Simulation summary

Within r²SCAN+rVV10, EtOH adsorbed on bare monoclinic ZrO2(001) (coverage 0.93 per nm², reacted: split into C2H5O (on Zr) and H (on O), 1 O-H bond opened) (remark: the surface is metastable, as it has a lower form; other products may be lower) is found to have an energy change on reactive adsorption of the gas-phase molecule (negative if exothermic) of -2.70 eV.
SiHCl3 adsorbed on hydroxylated bixbyite In2O3(111), with 3.4 bridging OH per nm² (coverage 0.56 per nm², reacted: split into SiCl3 (on O) and H (on O), 1 Si-H bond opened) was studied in r²SCAN+rVV10 (remark: not checked against measurements; electrons probably enter the slab's conduction band, so it's sensitive to the cell and method; other products may be lower), where its energy change on reactive adsorption of the gas-phase molecule (negative if exothermic) equals -1.45 eV.
ClF3 adsorbed on bare β-Si3N4(0001) (coverage 0.67 per nm², reacted: split into Cl (on N) and 3 × F (on Si), 3 Cl-F bonds opened) was studied in ωB97M-V//r²SCAN+rVV10 (remark: not checked against measurements; its spin isn't that in which it was relaxed; the surface is metastable, as it has a lower form), where its energy change on reactive adsorption of the gas-phase molecule (negative if exothermic) equals -12.73 eV.
Within rev-vdW-DF2//r²SCAN+rVV10, NO adsorbed on Si0.5Ge0.5(100) terminated by OH at every dimer Si and H at every dimer Ge, on alternating sides of the row (coverage 0.82 per nm², reacted: its N on 1 Ge and 1 Si, inserted into a surface bond, and in the surface 1 Ge-Si bond opened) (remark: not checked against measurements; one random arrangement of the alloy; other products may be lower) is found to have an energy change on reactive adsorption of the gas-phase molecule (negative if exothermic) of -1.44 eV.
N2H4 adsorbate on the Ti-terminated face of bare TiN(111) (coverage 1.08 per nm², reacted: split into 2 × NH2 (on Ti), 1 N-N bond opened) was studied in rev-vdW-DF2 (remark: the same calculation in r2SCAN+rVV10 missed its lab check; other products may be lower), where its energy change on reactive adsorption of the gas-phase molecule (negative if exothermic) equals -5.71 eV.
Within vdW-DF2, Ru(C5H5)2 adsorbed on the clean Ni(111) surface (coverage 1.20 per nm², reacted: split into RuC5H5 (on Ni) and C5H5 (on Ni), 5 Ru-C bonds opened) (remark: the same calculation in r2SCAN+rVV10 missed its lab check; other products may be lower) is found to have an energy change on reactive adsorption of the gas-phase molecule (negative if exothermic) of -0.73 eV.
Within ωB97M-V//r²SCAN+rVV10, BCl3 adsorbate on a GaN(10-10) slab whose top Ga each carry one F and whose top N each carry one H (coverage 1.01 per nm², reacted: split into BFCl2 (with F from the surface, unbound) and Cl (on Ga), 1 B-Cl bond opened) (remark: not checked against measurements; other products may be lower) is found to have an energy change on reactive adsorption of the gas-phase molecule (negative if exothermic) of -1.53 eV.
EtSH adsorbed on bare Ru(10-10) (coverage 1.09 per nm², reacted: split into C2H5S (on Ru) and H (on Ru), 1 S-H bond opened) was studied in rev-vdW-DF2 (remark: the same calculation in r2SCAN+rVV10 missed its lab check; other products may be lower), where its energy change on reactive adsorption of the gas-phase molecule (negative if exothermic) equals -2.92 eV.
Within HSE06-D3//r²SCAN+rVV10, RuCp2 adsorbed on bare diamond(100), with symmetric dimers (2×1) (coverage 0.99 per nm², reacted: split into RuC10H8 (on C) and 2 × H (on C), 2 C-H bonds opened) (remark: the same calculation in r2SCAN+rVV10 missed its lab check; other products may be lower) is found to have an energy change on reactive adsorption of the gas-phase molecule (negative if exothermic) of -7.03 eV.
ZrCp(NMe2)3 adsorbed on hydroxylated rutile SnO2(110), with 4.7 terminal OH and 4.7 bridging OH per nm² (coverage 0.78 per nm², reacted: ZrC11H24N3 (with H from the surface, on O)) was studied in r²SCAN+rVV10 (remark: not checked against measurements; depends on the slab's thickness; other products may be lower), where its energy change on reactive adsorption of the gas-phase molecule (negative if exothermic) equals -1.65 eV.
SiMe3(OH) adsorbed on bare monoclinic HfO2(-111) (coverage 0.76 per nm², reacted: split into SiC3H9O (on Hf) and H (on O), 1 O-H bond opened) was studied in ωB97M-V//r²SCAN+rVV10 (remark: not checked against measurements; other products may be lower), where its energy change on reactive adsorption of the gas-phase molecule (negative if exothermic) equals -2.37 eV.
Within vdW-DF2, MgCp2 adsorbed on bare Ir(111) (coverage 0.98 per nm², reacted: split into MgC5H5 (on Ir) and C5H5 (on Ir), 5 Mg-C bonds opened) (remark: the same calculation in r2SCAN+rVV10 missed its lab check; other products may be lower) is found to have an energy change on reactive adsorption of the gas-phase molecule (negative if exothermic) of -2.01 eV.
WF6 on AlN(10-10) where each outermost Al holds one OH and each outermost N holds one H (coverage 1.08 per nm², reacted: WOF6 (with O from the surface, on Al)) was studied in r²SCAN+rVV10 (remark: not checked against measurements; the surface is metastable, as it has a lower form; other products may be lower), where its energy change on reactive adsorption of the gas-phase molecule (negative if exothermic) equals -1.51 eV.
HBr adsorbed on InP(100)-(2×2), ending in P dimers with one H each (coverage 0.72 per nm², reacted: split into Br (on In) and H (on P), 1 Br-H bond opened) was studied in HSE06-D3//r²SCAN+rVV10 (remark: not checked against measurements; other products may be lower), where its energy change on reactive adsorption of the gas-phase molecule (negative if exothermic) equals -1.32 eV.
Within rev-vdW-DF2//r²SCAN+rVV10, hexafluorobutadiene adsorbed on Ge(100)-(2×1), with one OH and one H on each dimer, and every OH on the same side of the row (coverage 0.78 per nm², reacted: C4HOF6 (with OH from the surface, on Ge)) (remark: not checked against measurements; other products may be lower) is found to have an energy change on reactive adsorption of the gas-phase molecule (negative if exothermic) of -1.34 eV.
Within rev-vdW-DF2, PH3 on clean TiC(100) (coverage 0.82 per nm², reacted: split into PH2 (on C and Ti) and H (on C), 1 P-H bond opened) (remark: the same calculation in r2SCAN+rVV10 missed its lab check; other products may be lower) is found to have an energy change on reactive adsorption of the gas-phase molecule (negative if exothermic) of -1.35 eV.
EtSH adsorbed on bare Si(111), with adatoms and rest atoms (2×2) (coverage 0.65 per nm², reacted: split into C2H5S (on Si) and H (on Si), 1 S-H bond opened) was studied in ωB97M-V//r²SCAN+rVV10 (remark: the same calculation in r2SCAN+rVV10 missed its lab check; other products may be lower), where its energy change on reactive adsorption of the gas-phase molecule (negative if exothermic) equals -2.69 eV.
Within rev-vdW-DF2, SiHCl3 adsorbate on the clean (111) surface of palladium (coverage 0.95 per nm², reacted: split into SiCl3 (on Pd) and H (on Pd), 1 Si-H bond opened) (remark: the same calculation in r2SCAN+rVV10 missed its lab check; other products may be lower) is found to have an energy change on reactive adsorption of the gas-phase molecule (negative if exothermic) of -2.22 eV.
EtSH/Nb(110) (clean surface) (coverage 0.81 per nm², reacted: split into C2H5S (on Nb) and H (on Nb), 1 S-H bond opened) was studied in r²SCAN+rVV10 (remark: this method missed its lab check; other products may be lower), where its energy change on reactive adsorption of the gas-phase molecule (negative if exothermic) equals -4.31 eV.
Within RPBE-D3//r²SCAN+rVV10, WCl5/hydroxylated wz-ZnO(0001) with a bridging OH coverage of 5.6 nm⁻² (coverage 0.92 per nm², reacted: WOCl5 (with O from the surface, on Zn)) (remark: not checked against measurements; the slab has an unscreened polarization field; other products may be lower) is found to have an energy change on reactive adsorption of the gas-phase molecule (negative if exothermic) of -4.47 eV.
SiH2Cl2/a-Ta2O5 with 4.7 surface OH groups per nm² (coverage 0.79 per nm², reacted: split into SiH2Cl (on O) and Cl (on Ta), 1 Si-Cl bond opened) was studied in rev-vdW-DF2//r²SCAN+rVV10 (remark: not checked against measurements; one small patch, and a learned potential made the glass; the surface is metastable, as it has a lower form; other products may be lower), where its energy change on reactive adsorption of the gas-phase molecule (negative if exothermic) equals -1.67 eV.
Within rev-vdW-DF2, ZrCp(NMe2)3 adsorbed on bare θ-TaN(0001), ending in Ta (coverage 1.12 per nm², reacted: split into ZrC11H22N3 (on Ta) and H (on Ta), 4 Zr-C and 2 C-H bonds opened and 1 Zr-H bond formed) (remark: the same calculation in r2SCAN+rVV10 missed its lab check; the surface is metastable, as it has a lower form; other products may be lower) is found to have an energy change on reactive adsorption of the gas-phase molecule (negative if exothermic) of -6.30 eV.
Si(OEt)4 adsorbed on bare Ta(110) (coverage 0.81 per nm², reacted: split into SiC6H15O3 (on Ta) and C2H5O (on Ta), 1 Si-O bond opened) was studied in r²SCAN+rVV10 (remark: this method missed its lab check; other products may be lower), where its energy change on reactive adsorption of the gas-phase molecule (negative if exothermic) equals -4.21 eV.
XeF2/r-TiO2(110) (clean) (coverage 0.87 per nm², reacted: split into Xe (on Ti) and 2 × F (on Ti), 2 Xe-F bonds opened) was studied in HSE06-D3//r²SCAN+rVV10 (remark: not checked against measurements; depends on the slab's thickness; other products may be lower), where its energy change on reactive adsorption of the gas-phase molecule (negative if exothermic) equals -0.46 eV.